Computed values

PBEsol on r2SCAN+rVV10 geometries predicts that Sb/N co-substituted anatase TiO₂ with 2 Sb on the Ti sublattice and 2 N on the O sublattice per 8 f.u. (stress-free Pmm2 phase, lowest-energy configuration sampled, parent anatase axes ordered a ≤ b) (remark: not checked against measurements) has a mean Ti Born charge Z* parallel to a of 6.44 e, a mean Born charge of titanium in the b direction of 6.14 e, a ⟨Z*_cc⟩ of Ti of 5.69 e, a mean Sb Born charge Z* parallel to a of 4.81 e, a mean Born charge of antimony in the b direction of 4.86 e and a ⟨Z*_cc⟩ of Sb of 5.22 e. scalar-relativistic r2SCAN gives an isolated system of one neutral chlorine atom and one neutral tantalum atom (lowest state found, positive when the dipole vector (− to +) points toward Ta) a dipole at 1.3 Å internuclear separation of -0.03 D, a dipole at 1.4 Å internuclear separation of 0.26 D, a dipole at 1.5 Å internuclear separation of 0.35 D, a dipole at 1.6 Å internuclear separation of 0.35 D, a dipole at 1.8 Å internuclear separation of 0.34 D and a dipole at 2 Å internuclear separation of 1.25 D. HSE06-D3(BJ)//r2SCAN+rVV10 gives tetrakis(dimethylamido)hafnium adsorbed on a full inhibitor layer of 3-hexyne (bound by hexyne + H* → C6H11*; 2.5 per nm²) on amorphous HfO₂ with 6.7×10¹⁴ OH/cm² (1.19 nm² supercell) (remark: not checked against measurements; one patch of a glass that a learned potential made) a molecular adsorption energy (negative if bound) of -0.79 eV. HSE06 hybrid DFT gives an indium–oxygen divacancy in GaInO₄Zn in No. 10 (cation-ordered, In site with 6 O neighbours (mean 2.19 Å) and O site with 3 In + 1 Zn neighbours (mean 2.12 Å), moment 1 μB in charge state +2 and 2 μB in charge state +1, metastable configuration at charge +2) (remark: may be a broken-symmetry spin state; one charge is never the lowest (negative U); one charge would lose its carrier to a band; such energies were too low in their lab check) a vertical PL energy, conduction band electron captured by the defect at q = +2 of 2.05 eV and an E_abs for hole photoemission to the valence band from q = +2 (vertical) of 0.97 eV. r2SCAN+SOC + Boltzmann transport with a constant relaxation time predicts that Cd₂Sr in No. 74 (r2SCAN-relaxed structure, a < b < c) (remark: the same calculation in r2SCAN missed its lab check on Hall coefficients for a constant mean free path) has an ordinary low-field Hall coefficient R_H for B ∥ a at 295 K (negative for electrons) of -2.61 ×10⁻¹⁰ m³/C, a low-field ordinary Hall constant at 295 K for a field applied along the b direction (positive if hole-like) of 7.80 ×10⁻¹⁰ m³/C, a 295 K low-field ordinary Hall coefficient (B along c, electrons negative, holes positive) of 2.71 ×10⁻¹⁰ m³/C and a direction-averaged ordinary low-field Hall coefficient R_H at 295 K (negative for electrons) of 2.63 ×10⁻¹⁰ m³/C. optB88-vdW on rev-vdW-DF2 geometries gives an ordered monolayer of the carboxylic acid C13H23F3O2 (R-COOH → RCOO* + H*, R = 12,12,12-trifluorododecyl, H* on a surface anion) on bare Cu2O(111) (3.23 molecules per nm², 1 per cell) (remark: not checked against measurements; a non-stoichiometric surface may be more stable; protons moved, so the layer isn't quite the equation's product; includes a rearrangement of the surface) a SAM formation energy per molecule vs the unfunctionalized surface and gas-phase precursor (negative if exothermic) of -2.96 eV. ωB97M-V//ωB97X-D3(BJ) gives gaseous WCpH (name: (cyclopentadienyl)hydridotungsten) an electronic spin-state splitting E_quintet − E_triplet of 0.25 eV. r2SCAN+rVV10 predicts that polar orthorhombic (Pca21) ZrO2 with Ti on 6.25% of the cation sites ((111) film at +1% biaxial strain, one quasi-random Zr30Ti2O64 cell, uniform polarization reversal with oxygen crossing the cation planes, through Pbcm) has a transition-state cell volume normalised by the number of cation sites of 33.40 Å³ and a calculated energy gap (at the transition state) of 3.49 eV. r2SCAN meta-GGA predicts that a titanium dopant on an indium site in cubic In₂O₃ (defect charge +1, In site with CN = 6, host d(In–O) = 2.13–2.23 Å) has a mean QTAIM charge q(O) of 2 atoms 1.9 Å from the centre of the defect of -1.26 e, a mean QTAIM charge q(O) of 2 atoms 2.0 Å from the centre of the defect of -1.26 e, a mean QTAIM charge q(O) of 2 atoms 2.2 Å from the centre of the defect of -1.28 e, a mean QTAIM charge q(In) of 6 atoms 3.4 Å from the centre of the defect of 1.93 e, a mean QTAIM charge q(In) of 4 atoms 3.8 Å from the centre of the defect of 1.94 e and a Bader atomic charge at a single O site (distance to defect centre: 4.3 Å) of -1.28 e. scalar-relativistic CCSD(T) predicts that an isolated pair of neutral Ar and Kr atoms (lowest electronic state found, relative to the separate atoms) (remark: the same calculation in r2SCAN missed its lab check on noble gases' repulsion below 80 eV) has an energy relative to the separated atoms at R = 1.5 Å of 27.81 eV, an energy relative to the separated atoms at R = 1.6 Å of 21.00 eV, an energy relative to the separated atoms at R = 1.8 Å of 11.71 eV, an energy relative to the separated atoms at R = 2 Å of 6.349 eV, an energy relative to the separated atoms at R = 2.2 Å of 3.339 eV and an energy relative to the separated atoms at R = 2.4 Å of 1.704 eV. CCSD(T)//ωB97X-D3(BJ) gives the gas-phase dissociative ionization e⁻ + AsCl2(OEt) → AsCl2⁺ + OEt + 2 e⁻ (remark: not checked against measurements; a structure keeps a stray imaginary mode) an E_th (thermochemical, 0 K) of 11.90 eV. ωB97M-V//r2SCAN+rVV10 predicts that the reaction Ni* + 2 Cl* + 2 PMe3(g) → Ni vacancy + NiCl2(PMe3)2(g) at a top Ni atom (originally bonded to 5 Cl) on NiCl₂(10-14) surface (1.44 nm² surface cell) (remark: not checked against measurements; another spin state is close in energy) has an overall reaction energy, normalised to the number of atoms removed of 0.56 eV.